Calculated properties

r²SCAN run on Pt6CrW (No. 123) finished: net magnetic moment μ = 0.5 μB/atom
r2SCAN+U run on Na3CeBr6 (C2) finished: net magnetic moment μ = 0.1 μB/atom